Calculated properties

* InN, Ar_i: DD-RSH-CAM (remark: a lower state may be missing; this method missed its lab check) only stable charge 0.00 e
* gaseous CF3CHF, name: 1,2,2,2-tetrafluoroethyl radical: G0W0@ωB97X-D3(BJ)//ωB97X-D3(BJ) (remark: not checked against measurements) binding energy of occupied level 1 (counted from the highest, with levels of like energy grouped) 10.4 eV, binding energy of occupied level 2 (counted from the highest, with levels of like energy grouped) 14.4 eV, binding energy of occupied level 3 (counted from the highest, with levels of like energy grouped) 15.6 eV, binding energy of occupied level 4 (counted from the highest, with levels of like energy grouped) 16.1 eV, binding energy of occupied level 5 (counted from the highest, with levels of like energy grouped) 16.8 eV, binding energy of occupied level 6 (counted from the highest, with levels of like energy grouped) 17.3 eV
* wurtzite ZnO with Y on 12.5% of the cation sites and compensating vacancies on 6.25% of the cation sites, stress-free, one quasi-random Zn39Y6O48 cell: DFT-LDA (remark: not checked against measurements) longitudinal sound speed along c at open circuit 6.13 km/s
* amorphous Si2N2O with 1.7 NH2, 3.4 OH and 3.4 NH per nm², etch step (*NH)2(*O)Si(OH) + HF(g) + HF(g) → (*NH)(*O)SiF(OH) + *NH2 + HF(g) (HF breaking the Si-N back bond, with a second HF as the proton's relay), at the Si that starts bonded to O at 1.62, O at 1.66, N at 1.70 and N at 1.73 Å, whose 1.73 Å bond breaks, 1.18 nm² cell: RPBE//r2SCAN+rVV10 (remark: not checked against measurements; one patch of a glass that a learned potential made; one site of one small amorphous model; the surface is metastable, as it has a lower form) co-adsorption energy of both molecules before reaction (negative if bound) -0.98 eV
* 4H-SiC (P6_3mc), Ti_Si-H_i complex, quasi-cubic Si site, spin moment 0 μB in charge state +1 and 1 μB in charge state 0: DD-r2SCAN (remark: one charge is never the lowest (negative U); one vibration describes it poorly; such barriers missed their lab check, and real ones can be far lower) Marcus capture barrier (electron capture at charge +1) 0.15 eV
* cubic perovskite SrTiO3, Mo_Sr, growth conditions chosen to minimise the dopant's formation energy, chemical potentials of 0 eV (Mo) and -3.96 eV (Sr) referenced to the elements: r2SCAN with HSE06 band edges (remark: not checked against measurements) formation energy with Fermi level at valence band top (charge +1) -0.79 eV
* Al3Zr (I4/mmm), C_i-V_Al complex, vacancy on the 4e Al site, in a hole beside the vacant site, D023 structure: LAK + defect scattering theory (remark: not checked against measurements) residual resistivity in the dilute limit (averaged over directions) 24.7 μΩ cm per at.%
* diamond (C), S_C-S_C complex, charge +2, atom: S with 3 C at 1.66 Å and 1 S at 2.22 Å, part of the defect: PBEsol ΔSCF on r2SCAN geometries (remark: such values missed their lab check, which had only other elements; one k-point can split like atoms by about 0.3 eV) core-level S 2p binding-energy shift (relative to S on C's site at charge +2) -3.18 eV
* H interstitial in amorphous In-Sn-O (In:Sn = 9:1), simulation cell of 153 atoms, sample ID 1, Fermi level at the conduction band bottom, energies vs. ½H2: DD-PBE0 (remark: a learned potential made the glass; not checked against measurements) formation energy at the most stable site (charge +1) -1.51 eV, formation energy at the most stable site (charge -1, counting only the hydride at -1) 1.23 eV
* Al2O3 on (0001)-oriented SiC (4H polytype), O atom (bonded to 3 Al at 1.77 to 1.81 Å; 4.1 Å from the defect's centre; 4.4 Å into the amorphous Al2O3 from the interface at the C face (000-1) of 4H-SiC) at an O vacancy (charge +2; 2.1 Å into the amorphous Al2O3 from the interface at the C face (000-1) of 4H-SiC) in a stack: r2SCAN ΔSCF on HSE06 geometries (remark: atoms' shifts narrowly missed their lab check; one small model of the interface; includes a wider rearrangement of the stack) core-level O 1s binding-energy shift (relative to the same atom without the defect) 1.89 eV
* fluorinated α-Al2O3(0001), with 10.2 F per nm², reaction Al* + DME(g) → Al(DME)* (DME = 1,2-dimethoxyethane) at a top Al atom (originally bonded to 3 F and 3 O), in a rebuilt form of the surface, 1.37 nm² cell: ωB97M-V//r2SCAN+rVV10 (remark: not checked against measurements; a state may be metastable; the surface has many rebuilt forms, and lower ones may exist) reaction energy of the ligand's uptake -2.55 eV
* the gas-phase protolysis TiBr3F + HF → TiBr2F2 + HBr: transition-state theory with Eckart tunneling on CCSD(T)//ωB97X-D3(BJ) (remark: the same calculation in ωB97M-V missed its lab check on rates; its basis overbinds saddles with such heavy atoms, so the barrier is probably too low) log10 of the rate constant in cm³ molecule⁻¹ s⁻¹ (100 °C, high-pressure limit) -18.8, log10 of the rate constant in cm³ molecule⁻¹ s⁻¹ (200 °C, high-pressure limit) -17.6, log10 of the rate constant in cm³ molecule⁻¹ s⁻¹ (300 °C, high-pressure limit) -16.8, log10 of the rate constant in cm³ molecule⁻¹ s⁻¹ (400 °C, high-pressure limit) -16.2
* amorphous indium gallium oxide with an atomic In:Ga ratio of 1:5, O atom (of a hydroxyl; neighbours Ga at 1.86 Å (which has 4 O), In at 2.11 Å (6 O); H at 1.001 Å; 1.0 Å from the defect) at interstitial H (charge -1; as a hydroxyl; nearest metals Ga at 2.2 Å, Ga at 2.3 Å, In at 2.7 Å, Ga at 3.3 Å and Ga at 3.6 Å): r2SCAN ΔSCF (remark: a learned potential made the glass; the structure isn't a minimum in HSE06; it may ionize in a larger cell; metals trap two of the electrons, and in HSE06 such forms are almost never as stable as charge +1; without the cell's charged background, about 0.2 eV higher per unit of positive charge) core-level O 1s binding-energy shift (relative to its element's mean in the defect-free film) 0.47 eV
* (0001) face of hexagonal-phase La2O3 after hydroxylation, with OH at an areal density of 10.0 nm⁻², surface O atom (bonded to 3 La, and to Hf of the adsorbate; 1.0 Å below the adsorbate-free surface's top heavy atom) beside the adsorbed product of the step O-Hf(C5H5)(NMe2)2* + H2O → O-Hf(C5H5)(NMe2)(OH)* + HNMe2 (earlier: HfCp(NMe2)3 binds at O-H and loses NMe2 as HNMe2), θ = 0.83 nm⁻²: HSE06 ΔSCF on r2SCAN+rVV10 geometries (remark: its lab check passed, but had no case like this; one of several forms of this termination; the surface is metastable, as it has a lower form; the substrate's O line converged slowly; the product may have lower forms; a little less sure, as it converged slowly) core-level O 1s binding-energy shift (relative to the substrate's own line) 0.58 eV
* wurtzite BeO (P6_3mc), Cr_i, chemical potentials referenced to the elemental phases: HSE06 hybrid DFT (remark: a lower state may be missing; a hybrid suits this metal reservoir poorly; not checked against measurements) formation energy with Fermi level at valence band top (charge -4) 44.66 eV
* amorphous multicomponent oxide with In, Ga and Zn cations in a mole ratio of 2:3:1, O atom (bonded to 1 In and 3 Ga at 1.88 to 2.30 Å), defect-free quenched configuration #3: r2SCAN meta-GGA (remark: such values missed their lab check; a learned potential made the glass) quadrupole coupling C_Q of ¹⁷O 3.01 MHz, field-gradient asymmetry η 0.41
* S on Si's site near the interface of HfO2/SiO2 on Si0.75Ge0.25(001) strained to Si, 2.5 Å into the Si0.75Ge0.25 from interface 1, the upper (001) face of Si0.75Ge0.25 against SiO2: TASK (remark: one site in one model; includes a wider rearrangement of the stack; the same calculation in HSE06 missed its lab check) transition level above valence band of Si0.75Ge0.25 (+1/0) 0.52 eV
* wurtzite AlN (P63mc), Mo on Al's site, charge +2, spin 1/2, about Cs symmetry, nucleus: N with 1 Mo at 1.95 Å and 3 Al at 1.96 Å, 1.95 Å from the atom with the most spin: r2SCAN on HSE06 geometries quadrupole coupling eQVzz/h of ¹⁴N -0.81 MHz, net spin on the atom (in its Voronoi cell) 0.056 electrons
* fluorinated bixbyite In2O3(111), with 3.4 F per nm², reaction In(THF)* + 3 F* → In vacancy + InF3(THF)(g) at a top In atom (originally bonded to 3 O and 3 F), 1.78 nm² cell: HSE06-D3(BJ)//r2SCAN+rVV10 (remark: not checked against measurements; a state may be metastable) desorption energy of the etch product 5.46 eV
* decomposition of surface-bound H2O to surface-bound OH and H on Mo(321) with 7.2 coadsorbed Br atoms per nm², 1.11 nm² of surface per periodic cell: harmonic transition-state theory on r2SCAN+rVV10//rev-vdW-DF2 (remark: the same calculation in rev-vdW-DF2 missed its lab check on clean surfaces' barriers; any barrier to entering the layer is left out) log10 of the reaction probability per collision from the gas (300 °C, if the layer doesn't block it) -0.2
* α-cristobalite SiO2(101) with 4.9 Q³ silanols/nm², Zr atom (in C6H18N3O3Zr; bonded to 3 N, and to 2 O of the surface) of the adsorbed product of the step O-Zr(NMe2)3* + O3 → O-Zr(NMe2)2(NMeCH2-OOOH)* (earlier: Zr(NMe2)4 binds at O-H and loses NMe2 as HNMe2), θ = 0.61 nm⁻²: r2SCAN+rVV10 (remark: the product may have lower forms) shortest bond length Zr-N 2.04 Å, longest bond length Zr-N 2.13 Å, shortest bond length Zr-O (to the surface) 2.00 Å, longest bond length Zr-O (to the surface) 2.47 Å, height above the adsorbate-free surface's top heavy atom 1.3 Å
* amorphous SiO2 on amorphous InGaZnO4 (model 2), O atom (bonded to 1 Si at 1.64 Å, 1 In at 2.11 Å and 1 Zn at 2.18 Å; 2.9 Å from the defect's centre; 0.4 Å into the amorphous InGaZnO4 from the interface) at N on O's site with added H (charge 0; 0.6 Å into the amorphous InGaZnO4 from the interface) in a stack: HSE06 ΔSCF (remark: atoms' shifts narrowly missed their lab check; one small model of the interface) core-level O 1s binding-energy shift (relative to the same atom without the defect) -0.09 eV
* amorphous indium gallium oxide with an atomic In:Ga ratio of 1:2, O atom (bonded to 1 In and 3 Ga; 2.83 Å from the defect) at an O vacancy holding one H (charge +1; as H on metal; the missing O was bonded to 2 In and 1 Ga; nearest metals Ga at 1.9 Å, In at 2.7 Å, Ga at 3.0 Å, Ga at 3.2 Å and In at 3.2 Å): HSE06 on r2SCAN geometries (remark: such values missed their lab check; a learned potential made the glass) quadrupole coupling C_Q of ¹⁷O -2.19 MHz
* amorphous indium zinc oxide with an atomic In:Zn ratio of 2:1, Zn atom (bonded to 5 O; to 4 O without the defect; 2.64 Å from the defect) at interstitial H (charge -1; as a hydroxyl; nearest metals Zn at 2.4 Å, In at 2.5 Å, Zn at 2.6 Å, In at 2.8 Å and In at 3.1 Å): HSE06 on r2SCAN geometries (remark: such values missed their lab check; a learned potential made the glass; metals trap two of the electrons, and in HSE06 such forms are almost never as stable as charge +1; includes a lasting rearrangement of the glass) quadrupole coupling C_Q of ⁶⁷Zn 22.4 MHz